Computed values

Calculations on a Nb-on-Hf substitution (site 2 of 3) in ordered Hf0.75Zr0.25S1.75Se0.25 (Pm) (1 out of 6) with r²SCANh yield a calculated energy gap between occupied and unoccupied states of 0.000 eV.
With LDA, we obtain for a neutral Ga vacancy (site 2 of 5) in Ga5AlP5Sb (Pmm2) (24-atom cell) a calculated energy gap between occupied and unoccupied states of 0.000 eV.
Calculations on Fe substituting for Mn in NaMnO4 (P21/c) (1 in 4) with r²SCAN+rVV10 yield a calculated energy gap between occupied and unoccupied states of 0.250 eV.
Calculations on a neutral P vacancy defect (site 1 of 5) in ordered Ga0.375Al0.625P0.625As0.375 (Cm) (supercell size: 32 atoms) with r2SCAN yield a calculated energy gap between occupied and unoccupied states of 0.000 eV and a calculated largest spacing between adjacent energy levels near the Fermi level of 0.227 eV.